Formula; Symmetry; System; Functional; Remark; Surface energy [J/m2]
UCuAs2; P4/nmm; (100) surface, 7.8 Å film; r2SCAN meta-GGA; doubtful: it includes the strain energy of another functional's geometry; 1.1
AgAl (001) surface; Fd-3m, #227; 8.0-Å-thick slab; GGA-PBEsol; -; 1.2